{"formula": "Cs2Rb3TlI6", "sg": "C2/m", "xc": "r²SCAN+rVV10", "minimum Tl–I interatomic distance [Å]": 3.59, "minimum Rb–I interatomic distance [Å]": 3.60, "minimum Cs–I interatomic distance [Å]": 3.74}
{"formula": "Ba(H2PO2)2", "sg": "Ccce", "xc": "r²SCAN+rVV10", "minimum H–P interatomic distance [Å]": 1.41, "minimum P–O interatomic distance [Å]": 1.52, "minimum Ba–O interatomic distance [Å]": 2.77}
{"formula": "orthorhombic TiMnCs2Te4", "sg": "Fddd, No. 70", "xc": "r²SCAN+rVV10", "minimum Ti–Te interatomic distance [Å]": 2.62, "minimum Mn–Te interatomic distance [Å]": 2.70, "minimum Cs–Te interatomic distance [Å]": 3.89}
{"formula": "CuNi2(SeO3)2Cl2", "sg": "C2/m", "xc": "r²SCAN+U+rVV10", "minimum Se–O interatomic distance [Å]": 1.69, "minimum Cu–O interatomic distance [Å]": 1.94, "minimum Ni–O interatomic distance [Å]": 2.04, "minimum Ni–Cl interatomic distance [Å]": 2.36}
{"formula": "tetragonal cesium tetrabromopalladate(II)", "sg": "P4/mmm, No. 123", "xc": "r²SCAN+rVV10", "minimum Pd–Br interatomic distance [Å]": 2.46, "minimum Cs–Br interatomic distance [Å]": 3.64}
{"formula": "tetragonal RuCoSe2", "sg": "P-4m2, No. 115", "xc": "r²SCAN+rVV10", "minimum Co–Se interatomic distance [Å]": 2.36, "minimum Ru–Se interatomic distance [Å]": 2.36}
{"formula": "monoclinic Bi2YK3Te6", "sg": "C2/m, No. 12", "xc": "r²SCAN+rVV10", "minimum Y–Te interatomic distance [Å]": 3.11, "minimum Bi–Te interatomic distance [Å]": 3.15, "minimum K–Te interatomic distance [Å]": 3.49}
{"formula": "hexagonal Ir6YbSi4", "sg": "P-6m2, No. 187", "xc": "r2SCAN meta-GGA", "minimum Ir–Si interatomic distance [Å]": 2.39, "minimum Yb–Si interatomic distance [Å]": 3.03}